Computed values

[r²SCAN+rVV10] clean Si(001)-(2×1) apart from the reaction site, reaction AsH* → As* + H* (decomposition of an adsorbed fragment; the group's H moves to a surface Si atom that is two bonds from its site) bridging the two atoms of one dimer (Si and Si), surface cell area 2.36 nm² (remark: not checked against measurements; its electronic state is in doubt; the path was followed in a higher electronic state): reaction energy (negative = exothermic) = -0.27 eV